Simulation summary

r²SCAN+rVV10 with HSE06 band edges run on I4/mmm WSi2(001) on I-42d ZnSnSb2(100) (remark: this method failed a lab check: a barrier's change between two metals on one substrate) finished: electron barrier = 0.390 eV, hole barrier = -0.0275 eV
r²SCAN+rVV10 run on Fm-3m Cu (111)/P63/mmc NiSb (0001) interface, coincidence cell 4 finished: shortest distance across = 2.27 Å, contact potential = 0.224 eV
r²SCAN+rVV10 with HSE06 band edges run on Pa-3 MgTe2 (110)/P-3m1 Er2O2Se (0001) interface (remark: 4f levels left out) finished: valence offset (film less substrate) = -0.227 eV, conduction offset (film less substrate) = -1.46 eV
r²SCAN+rVV10 with HSE06 band edges run on monolayer WSe2 on Co(10-10) (remark: this method failed a lab check: a barrier's change between two contacts, against spectra) finished: electron barrier = 0.714 eV, hole barrier = 1.04 eV